DFT results

1. Zr3Sb in Cmcm, (010) slab: r2SCAN meta-GGA WF 3.24 eV
2. Ni7Co2O10 in P-1: r2SCAN+U E_form -1.17 eV atom⁻¹
3. HgCd2ZnO4 in P1: r2SCAN meta-GGA mass per unit volume 8.62 g cm⁻³, energy above the convex hull of competing phases 66 meV/atom, crystal binding energy relative to isolated atoms 3.01 eV atom⁻¹
4. MgTe in Pnnm: r2SCAN meta-GGA calculated bandgap 3.07 eV [measured: MgTe (phase not stated): band gap = 3.49 eV]
5. ZnSi(BO3)2 in R-3, (01-12) slab: r2SCAN meta-GGA surface formation energy 1.18 J m⁻²
6. LiZn8InSe7S3 in P2/m: HSE06 hybrid DFT calculated bandgap 2.42 eV
7. Ti16O31 in Imm2: r2SCAN meta-GGA V/N 11.6 Å³ per atom
8. NaNi34Zn23GaGe5 in Cmmm: r2SCAN meta-GGA K0 167 GPa
9. Zn2SnS4 in I-4, (110) slab: r2SCAN meta-GGA surface formation energy 0.74 J m⁻²
10. Y2C3I in C2/m, no spin: r2SCAN+rVV10 E_form -0.49 eV atom⁻¹
11. SnGe4Si3 in P-43m: r2SCAN meta-GGA mass per unit volume 4.46 g cm⁻³, energy above the convex hull of competing phases 59 meV/atom, crystal binding energy relative to isolated atoms 4.04 eV atom⁻¹
12. Sc4Al2N3 in P-3m1, (0001) slab: r2SCAN meta-GGA surface formation energy 1.14 J m⁻²